Computed values

Task: estimate the PBEsol on rescaled r²SCAN geometries result for interstitial F in AlCo [Pm-3m, #221] (lowest-energy site, F coordinated by 2 Al and 2 Co, relative to gas-phase F2) (remark: not checked against measurements; run without spin, though r2SCAN would give the crystal moments).
Answer: dissolution energy neglecting zero-point vibrations 1.29 eV and solution energy including r2SCAN zero-point energy 1.33 eV

Q: What does PBEsol on r²SCAN geometries give for substitutional Si in W [Im-3m, #229] (remark: not checked against measurements)?
A: The Si defect formation energy (reference: elemental bulk Si) is 0.21 eV.

Task: estimate the DD-PBE0 on r²SCAN geometries result for an interstitial Tl solute atom in hydrogen-containing amorphous silicon nitride (SiN:H, 20% H) (charge 0 e, most stable site in each amorphous cell, cell-averaged) (remark: not checked against measurements; the glass is a bond-switching model; the guest binds to a flaw of the glass in some cells).
Answer: solution energy relative to a free Tl atom 0.01 eV

Q: What does PBEsol on r²SCAN geometries give for an extra Ru atom in amorphous Ru46W28N26 (relaxed from the largest voids, mean over sites) (remark: not checked against measurements; a learned potential made the glass; the glass settled further at some sites)?
A: The solution energy with respect to elemental bulk Ru is 0.67 eV.

Task: estimate the PBEsol on r²SCAN geometries result for interstitial Co in Zr [P6_3/mmc, #194] (remark: not checked against measurements).
Answer: Co defect formation energy (reference: elemental bulk Co) 0.59 eV

Q: What does r2SCAN meta-GGA give for one nitrogen atom captured by a single vacancy in Nb [Im-3m, #229] (relative to the vacancy-free host, N adjacent to 6 Nb, NH3 as N source and H2 as by-product) (remark: not checked against measurements)?
A: The dissolution energy neglecting zero-point vibrations is 0.70 eV and the ZPE-corrected solution energy is 0.27 eV.

Task: estimate the RPBE on r²SCAN geometries result for substitutional W on the Al site in AlTiN2 [I4_1/amd, #141] (chemically ordered alloy) (remark: not checked against measurements).
Answer: dissolution energy of W with elemental bulk W and Al as reference states 1.44 eV

Task: estimate the PBEsol on rescaled r²SCAN geometries result for H at a vacancy trap on the Al sublattice of Al3Nb [I4/mmm, #139] (lowest-energy V_Al site, H coordination: 2 Nb + 2 Al, incl. E_f(V_Al), μ_H from H2(g), μ_Al from pure Al) (remark: not checked against measurements).
Answer: dissolution energy neglecting zero-point vibrations 1.79 eV

Q: What does PBEsol on rescaled r²SCAN geometries give for one fluorine atom captured by a single vacancy in Mo [Im-3m, #229] (relative to the vacancy-free host, F adjacent to 5 Mo, HF as F source and H2 as by-product) (remark: not checked against measurements)?
A: The dissolution energy neglecting zero-point vibrations is 4.00 eV and the solution energy including r2SCAN zero-point energy is 3.93 eV.

Q: What does RPBE on rescaled r²SCAN geometries give for B at a vacancy trap on the Ti sublattice of TiSi [Pnma, #62] (B next to 3 Si and 6 Ti, host Si displaced off the lattice sites, including the vacancy's formation, B taken from α-rhombohedral B, removed Ti referred to the pure element) (remark: not checked against measurements)?
A: The dissolution energy neglecting zero-point vibrations is 3.31 eV.

Q: What does RPBE on r²SCAN geometries give for Cu on Ta's site in TaN [P-6m2] (rich limits set by the pure elements or spontaneous vacancies, ignoring other compounds) (remark: not checked against measurements)?
A: The solution energy of Cu under Ta-rich conditions, relative to bulk Cu is 3.72 eV and the solution energy of Cu under N-rich conditions, relative to bulk Cu is 1.83 eV.

Q: What does PBEsol on r²SCAN geometries give for interstitial Ru in ZrC [Fm-3m, #225] (remark: not checked against measurements)?
A: The Ru defect formation energy (reference: elemental bulk Ru) is 7.69 eV.

Task: estimate the RPBE on r²SCAN geometries result for substitutional Ta on the Ni site in AlNi [Pm-3m, #221] (Δμ_i ≤ 0 and vacancy E_f ≥ 0 as the only bounds on the rich limits, no limits from other compounds) (remark: not checked against measurements).
Answer: solution energy of Ta under Ni-rich conditions, relative to bulk Ta 2.71 eV and solution energy of Ta under Al-rich conditions, relative to bulk Ta 1.67 eV

Q: What does HSE06 on r²SCAN geometries give for a single Mg interstitial in amorphous SiO2 containing one OH group for every six Si atoms (+1 charge state, Fermi level at the middle of the gap, averaged over supercells using the most stable site in each) (remark: not checked against measurements; the glass is a bond-switching model)?
A: The solution energy relative to a free Mg atom is -1.52 eV.

Task: estimate the r2SCAN meta-GGA result for P at a vacancy trap on the Sc sublattice of ScAl3 [Pm-3m, #221] (P neighboring 8 Al and 1 Sc, vacancy creation included, reference states: P2(g) for added P, elemental scandium for removed Sc) (remark: not checked against measurements).
Answer: dissolution energy neglecting zero-point vibrations 2.07 eV and ZPE-corrected solution energy 2.09 eV

Task: estimate the PBEsol on r²SCAN geometries result for interstitial Sn in Ti2N [P4_2/mnm, #136] (remark: not checked against measurements).
Answer: Sn defect formation energy (reference: elemental bulk Sn) 6.10 eV

Q: What does HSE06 on r²SCAN geometries give for an interstitial Bi atom in OSG (SiCOH) with two methyl groups per three Si atoms (-1 charge state, Fermi level at the middle of the gap, averaged over supercells using the most stable site in each) (remark: not checked against measurements; the glass is a bond-switching model)?
A: The solution energy relative to a free Bi atom is 2.19 eV.

Q: What does r²SCAN on r²SCAN+rVV10 geometries give for one H2O molecule in Si30C10O55H30 model of organosilicate glass (SiCOH) with a methyl-to-silicon ratio of 1:3 (energetically preferred site in one glass model, centered 2.73 Å from the nearest atom of the unperturbed network, closest approach H–O at 2.15 Å) (remark: not checked against measurements; the glass is a bond-switching model)?
A: The incorporation energy E_inc (free-gas reference, negative means bound) is -0.39 eV.

Q: What does RPBE on rescaled r²SCAN geometries give for N trapped at a vacancy in Ru [P63/mmc] (N next to 3 Ru, including the vacancy's formation, N taken from NH3 with release of H2) (remark: not checked against measurements)?
A: The dissolution energy neglecting zero-point vibrations is 4.39 eV and the solution energy including r2SCAN zero-point energy is 3.98 eV.

Q: What does RPBE on rescaled r²SCAN geometries give for interstitial Cl in TiN [Fm-3m] (most stable site, Cl taken from Cl2 gas) (remark: not checked against measurements; the small cell strains the interstitial, raising its energy)?
A: The dissolution energy neglecting zero-point vibrations is 8.20 eV and the solution energy including r2SCAN zero-point energy is 8.25 eV.

Q: What does PBEsol on r²SCAN geometries give for an interstitial Tl atom in organosilicate glass (SiCOH) with 25% CH2 bridges (charge 0 e, most stable site in each amorphous cell, cell-averaged) (remark: not checked against measurements; the glass is a bond-switching model)?
A: The solution energy with respect to elemental bulk Tl is 2.00 eV and the solution energy relative to a free Tl atom is -0.39 eV.

Q: What does HSE06 on r²SCAN geometries give for an additional sodium atom in an amorphous SiOCN matrix containing 11% hydrogen (+1 charge state, Fermi level at the middle of the gap, averaged over supercells using the most stable site in each) (remark: not checked against measurements; the glass is a bond-switching model; the glass settled further in some cells)?
A: The solution energy relative to a free Na atom is -2.49 eV.

Q: What does RPBE on r²SCAN geometries give for In_i in amorphous Ta4N5 (initially placed in the largest voids and relaxed, averaged over sites) (remark: not checked against measurements; a learned potential made the glass; the glass settled further at some sites)?
A: The solution energy with respect to elemental bulk In is 2.02 eV.

Task: estimate the r²SCAN+rVV10 result for one CH4 molecule in amorphous Si4O5N2 network (energetically preferred site in one glass model, centered 3.24 Å from the nearest atom of the unperturbed network, closest approach H–O at 2.46 Å) (remark: not checked against measurements; a learned potential made the glass).
Answer: incorporation energy E_inc (free-gas reference, negative means bound) -0.32 eV and vibrational zero-point contribution to the solution energy E_sol 0.05 eV